RPBE gives an isolated Mg adatom on Mo(110) (remark: the same calculation in r2SCAN+rVV10 missed its lab check on barriers) an E_d (hopping, easiest direction) of 0.173 eV. RPBE gives a single W adatom on the W_0.75Pt_0.25 surface alloy on W(110) (alloyed in the top layer only) (remark: not checked against measurements; the added element's arrangement is assumed) an E_d (hopping, easiest direction) of 1.409 eV and an adatom–surface atom exchange barrier, E_ex of 0.963 eV. r²SCAN+rVV10 predicts that a single adsorbed Cu atom on Cu(100) with N coadsorbed at 0.25 ML (remark: not checked against measurements; the added element's arrangement is assumed) has an E_d (hopping, easiest direction) of 0.778 eV. RPBE gives a single Mo adatom on 1 ML pseudomorphic Mo/Ru(0001) (remark: not checked against measurements; the added element's arrangement is assumed) an E_d (hopping, easiest direction) of 0.315 eV.